NbPd7 (I4/mmm) was studied in vdW-DF3-opt1 (remark: doubtful: it includes the strain energy of another functional's geometry), where its E_f equals -0.30 eV atom⁻¹.
ScInAl (P-6m2) was studied in BLYP, where its N(E) within ~0.4 eV of EF equals 0.466 states/eV per atom.
Within vdW-DF3-opt1, a Pb-for-Ga substitution (site 2 of 3) in Sc3ZnGa2 (P-3m1) (1/12 substitution) is found to have a N(E) within ~0.4 eV of EF of 0.604 states/eV per atom.
Within PBEsol, a neutral Ca-site vacancy in CaFe2SiP (I4mm) (supercell size: 25 atoms) is found to have a N(E) within ~0.4 eV of EF of 0.828 states/eV per atom, a spin polarization near EF of -3.24 %, a net spin magnetic moment per cell of 0.555 μB and a largest single-site spin moment (m_max) of 0.073 μB.
Within r²SCAN, the (11-20) facet of CaIn2 (P6_3/mmc) (4.9 Å slab) is found to have a work function Φ of 3.61 eV.
The (001) facet of Sr3Au4Cu2 (C2/m) (8.4 Å slab) was studied in HSE06 (remark: doubtful), where its N(E) within ~0.2 eV of EF equals 0.316 states/eV per atom.
Within SG4, MgCd5Y8Ag2 (I4/mmm) is found to have a calculated band gap of 0.00 eV.
ordered Ga0.375Al0.625As0.75Sb0.25 (Cm) was studied in HISS, where its calculated maximum gap around the Fermi energy equals 1.020 eV and its calculated HOMO-LUMO energy gap ΔEHL equals 1.020 eV.
A Cu-for-Al substitution in D03 triiron aluminide (1/8 substitution) was studied in PBEsol, where its N(E) within ~0.4 eV of EF equals 1.091 states/eV per atom, its spin polarization near EF equals -18.56 %, its net spin magnetic moment per cell equals 47.06 μB and its largest single-site spin moment (m_max) equals 2.322 μB.
CrRhPtPd (P4mm) was studied in LDA, where its N(E) within ~0.4 eV of EF equals 0.981 states/eV per atom and its largest single-site spin moment (m_max) equals 1.272 μB.
Y4Ru3Rh (P4/mmm) was studied in r²SCAN, where its cell parameter a equals 4.801 angstrom and its cell parameter along the c axis equals 6.795 angstrom.
Within PET-MAD-S 1.6 (machine-learned potential), PtAg3 (C2/m) is found to have a compression modulus of 117 GPa.
Within PBEsol, Au2ZnAl2 (Pmmn) (remark: without LO-TO splitting) is found to have a highest optical phonon frequency at Γ of 299 cm⁻¹.
The (100) facet of PdAg2 (Pnma) (11.5 Å slab) was studied in r2SCAN+SOC (remark: doubtful: it includes the strain energy of another functional's geometry), where its surface energy per unit area equals 1.28 J/m2.
The (11-20) surface of SrRhF6 (R-3m) (7.2 Å film) was studied in HISS, where its calculated band gap equals 3.70 eV.
Within r2SCAN+rVV10, La2AgSi (P2_1/m) is found to have an average volume per atom of 27.3 Å^3/atom.
Within HSE06, Mg6LaIn2 (P4/mmm) is found to have a N(E) within ~0.4 eV of EF of 0.315 states/eV per atom.
A neutral C-site vacancy (next to 6 Ti) in Ti7VC4 (R3m) (supercell size: 24 atoms) was studied in r²SCAN, where its N(E) within ~0.4 eV of EF equals 0.738 states/eV per atom.
Sc4Zr (I4/m) was studied in PBEsol, where its compression modulus equals 62 GPa.
A two-dimensional crystal of ordered W0.5Mo0.5S0.5Se1.5 (Pm) (2 ML) was studied in rev-vdW-DF2, where its directionally averaged hole effective mass (harmonic mean) equals 1.381 m0.
Within r²SCAN, AgS2 (Cc) is found to have a cell parameter a of 6.387 angstrom, a b-axis length of 11.12 angstrom and a cell parameter along the c axis of 7.863 angstrom.
bismuth telluride chloride (P6_3mc) was studied in rev-vdW-DF2, where its directionally averaged hole effective mass (harmonic mean) equals 0.703 m0.
Within PBEsol, ordered CdTe0.25S0.5Se0.25 (Cm) is found to have a directionally averaged hole effective mass (harmonic mean) of 0.192 m0, a maximum phonon frequency at Γ (simulation cell) of 265.1 cm⁻¹ and a ΔH_mix relative to Cd4S3Se (Cm) and Cd4Te3Se (Cm) of 20.66 meV/atom.
Within r²SCAN, ordered Ta0.25Nb0.75Cr2 (P-4m2) is found to have an E_f of 0.13 eV atom⁻¹.